a-Si3N4 slab terminated by NH2 (4.3 nm⁻²) and NH (4.3 nm⁻²), reaction N-H* + Hf(OiPr)4 → N-Hf(OiPr)3* + iPrOH (Hf(OiPr)4 = tetraisopropoxohafnium) at a full inhibitor layer of acetic acid (bound by AcOH + NH2* → C2H3O2* + NH3; 4.3 per nm²), less one molecule per cell,, in-plane cell area 1.16 nm², pressure of the gas 10 Pa | transition-state theory on rev-vdW-DF2//r2SCAN+rVV10 (remark: not checked against measurements; its edge-sharing tetrahedra may be unusually reactive; one patch of a glass that a learned potential made; the slab has a lower form; with estimated vibrations) | log10 of the reverse rate constant in s⁻¹ at 250 °C: 10.3 | log10 of the reactive uptake coefficient at 250 °C: -10.9
OH-terminated amorphous HfO2 (6.7 OH nm⁻²), reaction [C2H5O]* + HfCl4 → Cl* + [C2H5O]HfCl3 at a full inhibitor layer of ethanol (bound by EtOH + OH* → C2H5O* + H2O; 5.9 per nm²), in-plane cell area 1.19 nm², pressure of the gas 10 Pa | transition-state theory on optB88-vdW//r2SCAN+rVV10 (remark: not checked against measurements; from a constrained structure, not a true saddle; in the adsorbed product the ligand only bridges to the surface; one patch of a glass that a learned potential made; the top may be a constrained point on the way into the layer; with estimated vibrations) | log10 of the reverse rate constant in s⁻¹ at 250 °C: 3.6
Ru(0001) (clean surface), reaction C2H5O* + H2O → EtOH + OH* at a full inhibitor layer of ethanol (bound by EtOH → C2H5O* + ½ H2; 5.7 per nm²), in-plane cell area 1.57 nm², pressure of the gas 10 Pa | transition-state theory on r2SCAN+rVV10 (remark: this method missed its lab check on layers' densities and losses; a barrierless path may exist) | log10 of the reverse rate constant in s⁻¹ at 250 °C: 13.0 | log10 of the reactive uptake coefficient at 250 °C: -3.0
clean (100)-oriented TiN surface, reaction MoCl5 → MoCl4* + Cl* at a full inhibitor layer of methanethiol (bound by MeSH → CH3S* + ½ H2; 6.2 per nm²), less one molecule per cell,, in-plane cell area 1.78 nm², pressure of the gas 10 Pa | transition-state theory on rev-vdW-DF2//r2SCAN+rVV10 (remark: not checked against measurements; from a constrained structure, not a true saddle; other bonds change too; the rate leaves out the wait in a deeper state, so may be far too fast; the top may be a constrained point on the way into the layer; with estimated vibrations) | log10 of the reverse rate constant in s⁻¹ at 400 °C: 7.5
Cu(111) (clean surface), reaction HfCp(NMe2)3 → C11H22HfN3* + H* (by C-H scission; HfCp(NMe2)3 = (cyclopentadienyl)tris(dimethylamido)hafnium) at a full inhibitor layer of butylamine (bound by BuNH2 → C4H10N* + ½ H2; 6.1 per nm²), less one molecule per cell,, in-plane cell area 1.48 nm², pressure of the gas 10 Pa | transition-state theory on r2SCAN+rVV10 (remark: not checked against measurements; a higher saddle may lie on the way; a product has no bond to the surface, and might desorb; a surface atom is drawn up, over an unknown barrier; an unconfirmed saddle; with estimated vibrations) | log10 of the reverse rate constant in s⁻¹ at 250 °C: 9.5
methyl-terminated amorphous SiO2 with residual OH (2.8 Si-CH3 and 1.4 OH per nm²), a model of SiOCH, reaction [C4H9O3P]H* + MoCl5 → [C4H9O3P]MoCl4* + HCl at a full inhibitor layer of butylphosphonic acid (bound by BuPO3H2 + OH* → PC4H10O3* + H2O; 0.7 per nm²), in-plane cell area 1.45 nm², pressure of the gas 10 Pa | transition-state theory on HSE06-D3(BJ)//r2SCAN+rVV10 (remark: not checked against measurements; a chelated product may be lower; one patch of a glass that a learned potential made; the slab may have a lower form; with estimated vibrations) | log10 of the reverse rate constant in s⁻¹ at 400 °C: 11.0 | Arrhenius activation energy for desorption of the gaseous product at 400 °C: 0.47 eV | 400 °C desorption rate constant of the gaseous product, as log10(k/s⁻¹): 10.2
OH-terminated amorphous Al2O3 (7.2 OH nm⁻²), reaction OH* + HCOOH → O2CH* + H2O, in-plane cell area 1.11 nm², pressure of the gas 10 Pa | transition-state theory on HSE06-D3(BJ)//r2SCAN+rVV10 (remark: r2SCAN+rVV10 missed its lab check on sticking probabilities; one patch of a glass that a learned potential made; the slab has a lower form; with estimated vibrations) | log10 of the reverse rate constant in s⁻¹ at 250 °C: 12.0 | log10 of the reactive uptake coefficient at 250 °C: -0.3
Mo(110) (clean surface), reaction InCp → C5H4In* + H* (by C-H scission; InCp = (cyclopentadienyl)indium), in-plane cell area 1.12 nm², pressure of the gas 10 Pa | transition-state theory on optB88-vdW//r2SCAN+rVV10 (remark: r2SCAN+rVV10 missed its lab check on sticking probabilities; a higher saddle may lie on the way; with estimated vibrations) | log10 of the reverse rate constant in s⁻¹ at 250 °C: 4.8 | log10 of the reactive uptake coefficient at 250 °C: 0.0
amorphous MoO3 with 4.1 OH/nm² (model of the native oxide on Mo), reaction O-H* + Ru(tmm)(CO)3 → O-Ru(CO)3(tmm·H)* (Ru(tmm)(CO)3 = tricarbonyl(trimethylenemethane)ruthenium), in-plane cell area 1.46 nm², pressure of the gas 10 Pa | transition-state theory on ωB97M-V//r2SCAN+rVV10 (remark: r2SCAN+rVV10 missed its lab check on sticking probabilities; one patch of a glass that a learned potential made) | log10 of the reverse rate constant in s⁻¹ at 250 °C: -0.9
W(110) (clean surface), reaction Ru(tmm)(CO)3 → C7H5O3Ru* + H* (by C-H scission; Ru(tmm)(CO)3 = tricarbonyl(trimethylenemethane)ruthenium), in-plane cell area 1.13 nm², pressure of the gas 10 Pa | transition-state theory on rev-vdW-DF2//r2SCAN+rVV10 (remark: this method missed its lab check on sticking probabilities) | log10 of the reverse rate constant in s⁻¹ at 250 °C: 4.4 | log10 of the reactive uptake coefficient at 250 °C: 0.0
OH-terminated amorphous Ta2O5 (4.7 OH nm⁻²), reaction [C2H5O]* + MoCl5 → Cl* + [C2H5O]MoCl4 at a full inhibitor layer of ethanol (bound by EtOH + OH* → C2H5O* + H2O; 4.7 per nm²), in-plane cell area 1.27 nm², pressure of the gas 10 Pa | transition-state theory on HSE06-D3(BJ)//r2SCAN+rVV10 (remark: not checked against measurements; a higher saddle may lie on the way; from a constrained structure, not a true saddle; in the adsorbed product the ligand only bridges to the surface; one patch of a glass that a learned potential made; the products lie above the transition state; the slab has a lower form; the top may be a constrained point on the way into the layer; with estimated vibrations) | log10 of the reverse rate constant in s⁻¹ at 400 °C: 7.1
Pt(111) (clean surface), reaction Mo(PhEt)2 → C16H19Mo* + H* (by C-H scission; Mo(PhEt)2 = bis(ethylbenzene)molybdenum), in-plane cell area 1.07 nm², pressure of the gas 10 Pa | transition-state theory on r2SCAN+rVV10 (remark: this method missed its lab check on sticking probabilities; crowded by its periodic images; its electronic state is in doubt; with estimated vibrations) | log10 of the reverse rate constant in s⁻¹ at 250 °C: 2.1
wurtzite CoO(0001) with 5.7 bridging OH per nm² (a model of cobalt's native oxide), reaction O-H* + Mo(NMe2)4 → O-Mo(NMe2)3* + HNMe2 (Mo(NMe2)4 = tetrakis(dimethylamido)molybdenum), 1.40 nm² cell, gas at 10 Pa | transition-state theory on optB88-vdW//r2SCAN+rVV10 (remark: r2SCAN+rVV10 missed its lab check on sticking probabilities; a spin crossing wasn't calculated; its electronic state is in doubt; this method nearly closes the oxide's gap) | log10 of the reverse rate constant in s⁻¹ at 250 °C: 4.6 | log10 of the reactive uptake coefficient at 250 °C: 0.0
hydroxylated m-ZrO2(-111) with 4.5 bridging OH/nm², reaction O-H* + MoO2Cl2 → O-MoO2Cl* + HCl, in-plane cell area 1.33 nm², pressure of the gas 10 Pa | transition-state theory on ωB97M-V//r2SCAN+rVV10 (remark: r2SCAN+rVV10 missed its lab check on sticking probabilities; a higher saddle may lie on the way; the saddle covers only part of the step) | log10 of the reverse rate constant in s⁻¹ at 250 °C: 7.5 | log10 of the reactive uptake coefficient at 250 °C: 0.0
amorphous TiO2 with 4.1 OH per nm², reaction O-H* + MoCl5 → O-MoCl4* + HCl, 1.46 nm² cell, gas at 10 Pa | transition-state theory on rev-vdW-DF2//r2SCAN+rVV10 (remark: this method missed its lab check on sticking probabilities; one patch of a glass that a learned potential made; with estimated vibrations) | log10 of the reverse rate constant in s⁻¹ at 250 °C: 4.6 | log10 of the reactive uptake coefficient at 250 °C: -0.3
bare TiSi2 (C54) (001), reaction MoO2Cl2 → MoO2Cl* + Cl* at a full inhibitor layer of acetylacetone (enol) (bound by Hacac → C5H7O2* + H*; 2.6 per nm²), in-plane cell area 1.57 nm², pressure of the gas 10 Pa | transition-state theory on optB88-vdW//r2SCAN+rVV10 (remark: not checked against measurements; from a constrained structure, not a true saddle; other bonds change too; the inhibitors move aside, over an unknown barrier; the slab has a lower form; the top may be a constrained point on the way into the layer; with estimated vibrations) | log10 of the reverse rate constant in s⁻¹ at 400 °C: 8.1